Computed values

crystal; symmetry; system; theory; remark; shortest distance between the two Cl atoms [Å]
Pd8Te7Cl; Cm; close dopant pair; r2SCAN; -; 3.539
Ti6O11Cl; Cm; close dopant pair; PBEsol; -; 2.970
Ni2B2ClF9; P1; close dopant pair; r2SCAN; not the ground state; 2.885
Ru2CaBa3O8Cl; P1; dopants far apart; r2SCAN; -; 5.196
Zr2Sn4S5ClSe6; Pm; close pair; r2SCAN+D3(BJ); -; 3.767
Hf2Ca2Ge2O9Cl; P1; dopant pair: middle; r2SCAN; -; 3.735
Ca3Ta3WN7Cl; Cm; close pair; r2SCAN; -; 3.377